Task: estimate the HSE06 hybrid DFT result for an Ag_Si center in 3C-carborundum (uncharged, 3 unpaired e⁻) (remark: from a small supercell, whose images affect the defect strongly).
Answer: diagonal element of the isotropic on-site force-constant matrix of Ag 11.7 eV/Å²

Q: What does r2SCAN meta-GGA give for an Ag_Al center in wurtzite aluminium nitride (defect charge of -2)?
A: The smallest eigenvalue of the on-site force-constant matrix of Ag is 6.8 eV/Å², the middle eigenvalue of the on-site force-constant matrix of Ag is 6.8 eV/Å² and the on-site force constant of Ag along the stiffest direction is 8.8 eV/Å².

Q: What does r2SCAN meta-GGA give for Ag on Si's site in diamond cubic Si [Fd-3m] (charge +1) (remark: rough, as its electronic state depends on the k-points; sensitive to a small gap between the defect's levels)?
A: The smallest eigenvalue of the on-site force-constant matrix of Ag is 5.4 eV/Å², the middle eigenvalue of the on-site force-constant matrix of Ag is 6.0 eV/Å² and the on-site force constant of Ag along the stiffest direction is 10.2 eV/Å².